Calculated properties

formula  system  method  result
first transition state (TS1) along the pathway by which H3PO4 breaks the W–O bond of WO2(OH)-OWO2OH (a cluster representing WO3) in water  no further explicit waters, etchant at 1 mol/L, a path on which the metal first binds the new group; at this point: W-O forms  ωB97M-V/SMD//B3LYP-D4  bond order (Wiberg) of the W–O linkage to the departing fragment 0.79; IAO charge on the central W atom 2.15 e; IAO-derived partial atomic charge on the O being displaced -0.80 e; WBI of the forming W–O bond 0.04
third intermediate in the aqueous cleavage of the W-O bond of WO2(OH)-OWO2OH (a cluster model of WO3) by H2O2 (keeping its O-O bond)  3 further explicit waters, etchant at 1 mol/L, a path on which the metal first binds the new group; at this point: with the bond whole and a new group other than water on the metal  ωB97M-V/SMD//B3LYP-D4  bond order (Wiberg) of the W–O linkage to the departing fragment 0.98; IAO charge on the central W atom 2.13 e; IAO-derived partial atomic charge on the O being displaced -0.80 e